{"compound": "first transition state in the aqueous cleavage of the Si-As bond of SiH2(OH)-AsH2 (a cluster model of arsenic-doped silicon) by NH2O⁻", "system": "3 further explicit waters, etchant at 1 mol/L, associative path; at this point: Si-O forms", "method": "ωB97M-V/SMD//B3LYP-D4", "Si-As Wiberg bond order (bond to the leaving group)": 0.92, "intrinsic atomic orbital charge on the central Si [e]": 0.98, "intrinsic atomic orbital charge on the leaving As [e]": -0.14, "Si-O Wiberg bond order (forming bond)": 0.16}